Calculated properties

| Compound | Case | Theory | Remark | C_Q (e²qQ/h) of ¹⁷O [MHz] | Electric field gradient asymmetry parameter |
|---|---|---|---|---|---|
| amorphous GaZnO_x (Ga/Zn = 1/1) | O atom (neighbours Ga at 1.86 Å (which has 3 O), Ga at 1.89 Å (4 O), Zn at 1.99 Å (4 O); H at 2.16 Å; 2.16 Å from the defect) at an O vacancy with one H 3.9 Å away (charge -1; as H on metal; the missing O was bonded to 3 Ga; the metals nearest to the vacant site are Ga at 1.3 Å, Ga at 1.5 Å, Zn at 1.8 Å, Zn at 3.2 Å and Zn at 3.3 Å) | HSE06 on r²SCAN geometries | such values missed their lab check; a learned potential made the glass; metals trap two of the electrons | 6.50 | 0.13 |